First-principles data

| Crystal | Symmetry | System | Theory | Remark | Result | experiment |
|---|---|---|---|---|---|---|
| Pd₅BiSe(001) surface | P4/mmm | slab: large | r²SCAN | - | E_ads(O) from r2SCAN 2.224 eV | - |
| Ca3AlSb3 | Pnma | - | G0W0 with spin-orbit coupling | - | calculated Eg 0.9 eV | band gap 0.65 eV |
| CdO (cadmium oxide) | Fm3̄m | interstitial C | a hydrogen-like model (on r2SCAN's band mass) | a hydrogen-like estimate | energy separation between the deepest defect level and the nearest band edge 0.11 eV | - |
| Pb₁₅NbTe₂₄ | P1 | - | r2SCAN+rVV10 | - | largest local moment 1.71 μ_B; magnetisation μ0M 0.00 T; lowest energy among non-FM spin configurations, referenced to FM -3 meV per magnetic atom | - |
| CaAl₂O₄ (monocalcium aluminate) | P2₁/m | compare: mixture | PBEsol against the same mixture relaxed again | - | PBEsol energy relative to the mixture of competing phases -41 meV/atom | - |
| tetragonal lanthanum vanadate | I4₁/amd | - | r2SCAN+rVV10 | - | net magnetization 0.0 μB per atom | - |
| KCdGe | P2₁/c | - | r²SCAN | - | modulus of rigidity 16 GPa; E-modulus 41 GPa | - |
| La₄AsTe₃(201) surface | Cmmm | - | r²SCAN | - | WF 2.7 eV | - |
| MnCuAl₂ | P4/mmm | - | r²SCAN | - | largest local moment 3.04 μ_B; magnetisation μ0M 0.00 T; abs(P(EF)) 0.00 %; lowest energy among non-FM spin configurations, referenced to FM -21 meV per magnetic atom | - |
| Ti₅N₄ | I4/m | - | r²SCAN | the magnetic order is undecided | largest local moment 0.15 μ_B; magnetisation μ0M 0.00 T; abs(P(EF)) 0.00 %; lowest energy among non-FM spin configurations, referenced to FM -2.8 meV per magnetic atom | - |
| K2NiF4-type barium orthostannate | - | - | r2SCAN+rVV10 | - | modulus of rigidity 57 GPa; E-modulus 147 GPa | - |
| La2Te2S | Pnma | - | evGW0 | - | calculated Eg 1.0 eV | - |
| MgPd₂Al | P4/mmm | - | r²SCAN | - | E_form -0.8 eV/atom | - |
| TiPt₂Cu(001) surface | Pmmn | - | the study of adsorption in HSE06 (starting from r2SCAN's structures) | - | CO adsorption energy (HSE06) -0.949 eV | - |
| BiSc₂O₂(103) surface | I4/mmm | - | GGA-PBEsol | - | E_surf 0.8 J/m² | - |
| orthorhombic zirconium(IV) nitride | - | - | r²SCAN | no self-trapped carrier was found | self-trapping energy for holes 0.00 eV | - |
| PbCu2SiS4 | P3221 | - | an optimally tuned hybrid (PBE-based, with a spin-orbit correction) | - | min. direct gap minus Eg (optimally tuned hybrid DFT) 0.21 eV | - |
| Mn2Fe(CN)6 | P-31m | temperature: 1000 | PET-OMat | - | difference between the highest and lowest coefficients of linear thermal expansion along the lattice axes over 300–1000 K, from molecular dynamics with a universal machine-learning interatomic potential 37.0 10⁻⁶/K | - |
| Y4Pt3Ga | Pmm2 | - | r²SCAN | - | average volume per atom 22 Å^3/atom | - |
| Sr8Al12O24TeSe | P-43m | - | HSE | - | calculated Eg 3.9 eV | - |
| Mn3B | Cmcm | - | r²SCAN | - | minimum anti-site pair energy 3.00 eV | - |
| NbCo6Al5 | Cmmm | - | r²SCAN | - | density 6.69 g cm⁻³; formation energy ΔEcp relative to the most competing phases 39 meV/atom; cohesive energy 4.87 eV/atom; density of states at the Fermi level 0.34 per eV per atom | - |
| ZnAlSbTe(112̄0) surface | R3m | - | band alignment (HSE06, as a correction to r2SCAN+rVV10) | - | CBM energy above the H⁺/H₂ level at pH 7 (HSE06) 0.89 eV; HSE06 driving force for water oxidation at pH 7 0.04 eV; lower of the HER and OER driving forces at pH 7 for the most stable facet (HSE06) 0.04 eV | - |
| ScAl₃₁C₁₆Se₈S₈ | P1 | - | r2SCANh | - | average volume per atom 16 Å^3/atom | - |